Simulation summary

With DFT-HSE06, we obtain for AgPt3Cu2Al2 (space group Fmmm, No. 69) (remark: doubtful: the cell and its end members may not have kept one structure) a formation energy referenced to the P4/mmm phases of Pt2CuAl and Ag2CuAl of -2.694 meV atom⁻¹.